| formula | space group | theory | thermal expansion coefficient along the c axis at 300 K from a machine-learned potential [ppm/°C] |
|---|---|---|---|
| TaOsSb | F-43m | a learned potential, quasi-harmonic to first order, on a structure that the potential relaxed and DFT didn't | 5.1 |